Simulation summary

We ran DFT-PBE on TiWNi2 (space group P4/mmm) and found that its net magnetization is 0.00 Bohr magnetons per atom.